Q: What does DFT (PBEsol) give for Rb3Lu2P3 in R-3m, No. 166?
A: The electronic DOS in a window of about ±0.2 eV centered on the Fermi energy is 0.439 states/eV per atom.

Task: estimate the GFN1-xTB (tight binding) result for Si3Ge2Sn in P3m1, No. 156 (under biaxial strain of +3.6% in the (0001) plane).
Answer: minimum optical phonon frequency ω_min at the Γ point (imaginary modes negative) 42.48 cm⁻¹

Q: What does PET-MAD-S 1.6 (machine-learned potential) give for InAl3Sb4 in P-4m2, No. 115?
A: The Voigt–Reuss–Hill shear modulus is 24.46 GPa, the polycrystalline Young's modulus (Hill) is 62.87 GPa, the stiffness matrix element C11 is 87.34 GPa, the stiffness matrix element C12 is 21.73 GPa, the stiffness matrix element C13 is 37.78 GPa and the stiffness matrix element C33 is 69.88 GPa.

Task: estimate the PBEsol+U result for HfTiSi2N4O2 in P1, No. 1.
Answer: calculated bandgap 2.70 eV

Q: What does r2SCAN meta-GGA give for Ni2Ga2O5 in P6_3/mmc, No. 194?
A: The largest local spin magnetic moment μ_spin is 1.630 μ_B.

Task: estimate the DFT-LDA result for CsCaH3 in Pm-3m (+1% biaxial strain in the (111) plane).
Answer: m_h* (harmonic average over directions) 0.700 m₀, strain energy 0.702 meV per atom and average in-plane normal stress (+ tensile, − compressive) 0.615 GPa

Q: What does TPSS give for CuAgCl2 in P4/mmm, No. 123 (lattice parameters set to NaAgCl2 values)?
A: The calculated direct band gap is 0.948 eV.

Task: estimate the DFT-LDA result for SnSi3C4 in P-43m, No. 215 (+0.8% [111] uniaxial strain).
Answer: strain energy 0.980 meV per atom and uniaxial tensile stress (negative in compression) 3.536 GPa

Task: estimate the PBE+D3(BJ) result for TaMoS4 in P-6m2, No. 187 (under biaxial strain of +2.4% in the (0001) plane).
Answer: unit-cell parameter a 3.306 Å, cell parameter along the c axis 11.92 Å, density 5.963 g/cm3, average nearest-neighbor distance 2.453 Å, shortest Ta–neighbor distance in the first coordination shell 2.469 Å and maximum first-shell bond length around tantalum 2.469 Å

Q: What does DFT (PBEsol) give for ZnSnN2 in P-6m2 (-1% uniaxial strain along [1-100])?
A: The unit-cell parameter a is 3.608 Å, the cell parameter along the c axis is 4.494 Å, the density is 6.897 g/cm3, the average nearest-neighbor distance is 2.089 Å, the shortest Zn–neighbor distance in the first coordination shell is 2.089 Å and the maximum first-shell bond length around zinc is 2.247 Å.

Q: What does DFT (PBE) give for Mg10TlAl in C2, No. 5?
A: The formation energy from the elements is 0.00 eV atom⁻¹.

Q: What does DFT (PBE) give for SrPbTi2O6 in P4mm, No. 99 (P4mm site ordering, fraction of unlike pairs = 33%) (remark: doubtful: it includes the strain energy of another functional's geometry)?
A: The ΔE vs. I4mm order is 4.813 meV per atom.